Computed values

Formula & Functional & Remark & Result \\
\hline
cubic YPd$_{3}$(110) with a cubic FeNi$_{3}$(110) overlayer & r²SCAN+rVV10 & - & work of separation 3.54 J m-2; smallest cross-interface atomic separation 2.40 angstrom; CPD 0.35 eV \\
tetragonal Nb$_{4}$O$_{5}$(100) with an α-Ta(110) overlayer & r²SCAN+rVV10 & - & work of separation 4.18 J m-2; smallest cross-interface atomic separation 2.17 angstrom; CPD 0.68 eV \\
Cu(001) on MgSiN2(100) (β-NaFeO2 structure) & r²SCAN+rVV10 & this method failed its lab check & work of separation 1.96 J m-2; work of adhesion (limited to the metal's work of cohesion) 1.96 J m-2; Young–Dupré contact angle 92 deg \\
cubic GeTe(100) with a wurtz-stannite AgCd$_{2}$GaS$_{4}$(100) overlayer & r²SCAN+rVV10 & - & work of separation 0.38 J m-2; smallest cross-interface atomic separation 2.38 angstrom; dipole potential step across the interface 0.46 eV \\
Pb(001)/V-terminated V$_{2}$AlC(0001) & r²SCAN+rVV10 & - & work of separation 2.59 J m-2; work of adhesion (limited to the metal's work of cohesion) 0.93 J m-2; Young–Dupré contact angle 0 deg; vertical distance across the interface 2.35 angstrom \\
Co(0001)/CoSi$_{2}$(111) & r²SCAN+rVV10 & this method failed its lab check & work of separation 3.84 J m-2; work of adhesion (limited to the metal's work of cohesion) 3.84 J m-2; Young–Dupré contact angle 59 deg \\
monoclinic La$_{2}$SiO$_{5}$(010) with a NaCl-type TbTe(100) overlayer & r²SCAN+rVV10 & this method failed a lab check: work of separation & work of separation 0.69 J m-2 \\
hexagonal MoC(10$\bar{1}$1) with an ε-Ni$_{3}$N(0001) overlayer & r²SCAN+rVV10 & - & work of separation 4.41 J m-2; smallest cross-interface atomic separation 2.00 angstrom; CPD 1.47 eV \\
monoclinic La$_{2}$SiO$_{5}$(010) with an orthorhombic Si$_{2}$CN$_{4}$(100) overlayer & r²SCAN+rVV10 & - & work of separation 1.30 J m-2; smallest cross-interface atomic separation 1.65 angstrom; dipole potential step across the interface 1.51 eV \\
Ni(111)/Ti-terminated PbTiO$_{3}$(100) & r²SCAN+rVV10 & this method failed a lab check: a work of adhesion's change between two substrates & work of separation 1.71 J m-2; work of adhesion (limited to the metal's work of cohesion) 1.71 J m-2; Young–Dupré contact angle 108 deg \\
tetragonal RbAlF$_{4}$(001) with a cubic SrPd$_{2}$(100) overlayer & r²SCAN+rVV10 & this method failed a lab check: work of separation & work of separation 0.64 J m-2 \\
Nb$_{3}$IrSe$_{8}$ homobilayer & r²SCAN+rVV10 & this method failed a lab check: work of separation & work of separation 0.345 J m-2 \\